First-principles data

Formula, Space group, lab value, Method, Remark, Result
Ni2PdCl6, P21/m, -, PBE, -, maximum on-site magnetic moment 1.49 Bohr magnetons; magnetisation μ_0M 0.31 T; energy gain of the FM state over the most stable alternative spin configuration 0.0 meV per magnetic atom
vanadium(III) oxide, P2₁/m, "V2O3 (phase not stated): ordered moment = 1.2 μB (for V, antiferromagnetic insulating phase)", r2SCAN+U, -, maximum on-site magnetic moment 1.50 Bohr magnetons; magnetisation μ_0M 0.00 T; energy gain of the FM state over the most stable alternative spin configuration -15 meV per magnetic atom
Pt₂NiGa, I4/mmm, -, r2SCAN, -, maximum on-site magnetic moment 0.87 Bohr magnetons; magnetisation μ_0M 0.00 T; absolute DOS spin polarization at E_F 0.0 %; energy gain of the FM state over the most stable alternative spin configuration -25 meV per magnetic atom
Cs₂Mn₄S₅, C2/m, -, PBE, -, maximum on-site magnetic moment 3.50 Bohr magnetons; magnetisation μ_0M 0.00 T
KFeTiO4, Pc, -, r2SCAN+U, -, maximum on-site magnetic moment 3.76 Bohr magnetons; magnetisation μ_0M 0.00 T; energy gain of the FM state over the most stable alternative spin configuration -8.2 meV per magnetic atom
YFe₂O₄, R3̄m, -, r2SCAN+rVV10, -, maximum on-site magnetic moment 3.54 Bohr magnetons; magnetisation μ_0M 0.00 T; absolute DOS spin polarization at E_F 0.0 %
Hf3Co4Cu2Al3, P3m1, -, r2SCAN, -, maximum on-site magnetic moment 1.48 Bohr magnetons; magnetisation μ_0M 0.10 T; absolute DOS spin polarization at E_F 11 %; energy gain of the FM state over the most stable alternative spin configuration -69 meV per magnetic atom
Cs₂Rh₃Te₄, Fmmm, -, PBE, -, maximum on-site magnetic moment 0.66 Bohr magnetons; magnetisation μ_0M 0.00 T; absolute DOS spin polarization at E_F 0.0 %; energy gain of the FM state over the most stable alternative spin configuration -1 meV per magnetic atom
Fe2VO5F, Cc, -, r2SCAN+U, -, maximum on-site magnetic moment 3.90 Bohr magnetons; magnetisation μ_0M 0.00 T; energy gain of the FM state over the most stable alternative spin configuration -108 meV per magnetic atom
Mg₂MnBN₃, P4/mmm, -, r2SCAN, -, maximum on-site magnetic moment 3.98 Bohr magnetons; magnetisation μ_0M 0.00 T; absolute DOS spin polarization at E_F 0.0 %; energy gain of the FM state over the most stable alternative spin configuration -7.9 meV per magnetic atom
DyCuF6, I4/m, -, r2SCAN, 4f moments left out, maximum on-site magnetic moment 1.25 Bohr magnetons; magnetisation μ_0M 0.00 T; energy gain of the FM state over the most stable alternative spin configuration -11 meV per magnetic atom
CsCoI4, P-1, -, r2SCAN+U+rVV10, -, maximum on-site magnetic moment 2.56 Bohr magnetons; magnetisation μ_0M 0.00 T; energy gain of the FM state over the most stable alternative spin configuration -7 meV per magnetic atom
MgMn₃CrO₈, Cm, -, r2SCAN+U, the magnetic order is undecided, maximum on-site magnetic moment 3.35 Bohr magnetons; magnetisation μ_0M 0.00 T; energy gain of the FM state over the most stable alternative spin configuration -5 meV per magnetic atom
Ga₃MoO₆, P2₁/m, -, r2SCAN+U, -, maximum on-site magnetic moment 1.69 Bohr magnetons; magnetisation μ_0M 0.00 T; energy gain of the FM state over the most stable alternative spin configuration -101 meV per magnetic atom
CrNbVO₆, P4₂nm, -, r2SCAN, -, maximum on-site magnetic moment 2.34 Bohr magnetons; magnetisation μ_0M 0.50 T; energy gain of the FM state over the most stable alternative spin configuration 13 meV per magnetic atom
KCr₃As₃, P2₁/m, -, r2SCAN+rVV10, -, maximum on-site magnetic moment 2.58 Bohr magnetons; magnetisation μ_0M 0.18 T; absolute DOS spin polarization at E_F 69 %; energy gain of the FM state over the most stable alternative spin configuration -153 meV per magnetic atom